According to r²SCAN, Er2Sn2O7 in Fd-3m has a splitting of the top two valence bands of 0.00 eV.

At the r2SCAN+rVV10 level, FeGeOTe in Pbcm shows a largest on-site spin moment (sphere-integrated) of 3.23 μ_B, an average spin splitting in the highest 1 eV of occupied states of 0.064 eV, an average spin splitting within 1 eV above the conduction band minimum of 0.051 eV and a ΔE (lowest non-altermagnetic order minus lowest altermagnetic order) of 0.8 meV per magnetic atom.

According to r²SCAN, La3Pd3Ag in C2/m has a NN Pd–Ag separation of 2.71 Å, a minimum Pd–Pd interatomic distance of 2.73 Å and a NN La–Pd separation of 2.98 Å.

At the r²SCAN level, Al2Si2O7 in C2/m shows a shear modulus G of 75.9 GPa, a Young's modulus E of 202 GPa, a Poisson ratio (ν) of 0.33, a ρ of 3.43 g/cm3, a hydrostatic bulk modulus of 179 GPa and an elastic anisotropy (universal index) of 2.9. When Al2Si2O7 (metakaolinite) is measured, the density is 2.6 g/cm³ (298 K).